First-principles data

| compound | system | method | remark | reaction energy of the ligand uptake step [eV] |
|---|---|---|---|---|
| fluorinated monoclinic HfO2(-111), with 18.3 F per nm² | reaction Hf(CF3COO)3* + F* + CF3COOH(g) → Hf(CF3COO)4* + HF(g) at a top Hf atom (originally bonded to 6 F; already out on the surface, 6.3 Å from its lattice site), in a rebuilt form of the surface, 1.31 nm² cell | RPBE//r2SCAN+rVV10 | not checked against measurements; crowded by its periodic images; includes a rearrangement of the surface; the surface has many rebuilt forms, and lower ones may exist; the surface is metastable, as it has a lower form | 0.94 |
| amorphous AlF3 | reaction Al* + pyridine(g) → Al(py)* (py = pyridine) at a top Al atom (originally bonded to 5 F), 1.39 nm² cell | r2SCAN+rVV10 | not checked against measurements; one site of one small amorphous model | -1.31 |
| fluorinated α-Al2O3(0001), with 10.2 F per nm² | reaction Al(NH2)* + F* + NH3(g) → Al(NH2)2* + HF(g) at a top Al atom (originally bonded to 3 F and 3 O), in a rebuilt form of the surface, 1.37 nm² cell | ωB97M-V//r2SCAN+rVV10 | not checked against measurements; the surface has many rebuilt forms, and lower ones may exist | 0.13 |
| clean Y2O3(111) slab with the bixbyite structure | reaction Y(CF3COO)* + CF3COOH(g) → Y(CF3COO)2* + H* (on O) at a top Y atom (originally bonded to 5 O), 1.94 nm² cell | rev-vdW-DF2//r2SCAN+rVV10 | not checked against measurements; a state may be metastable | -1.75 |
| amorphous ZrF4 | reaction ZrH3* + F* + SiH4(g) → ZrH4* + SiH3F(g) at a top Zr atom (originally bonded to 6 F), 1.39 nm² cell | r2SCAN+rVV10 | not checked against measurements; one site of one small amorphous model | 0.96 |
| HfF4(100) with a single extra HfF4 formula unit | reaction HfBr3* + F* + HBr(g) → HfBr4* + HF(g) at the added Hf atom (originally bonded to 6 F), 1.52 nm² cell | ωB97M-V//r2SCAN+rVV10 | not checked against measurements; a state may be metastable | 0.54 |
| (111) BaF2 | reaction Ba* + NH3(g) → Ba(NH3)* at a top Ba atom (originally bonded to 7 F), 1.48 nm² cell | r2SCAN+rVV10 | not checked against measurements | -0.46 |
| FeF3(01-12), fivefold site | reaction Fe(acac)2* + F* + Hacac(g) → Fe(acac)3* + HF(g) at a top Fe atom (originally bonded to 5 F), 1.33 nm² cell | ωB97M-V//r2SCAN+rVV10 | not checked against measurements; a state may be metastable; crowded by its periodic images | 0.87 |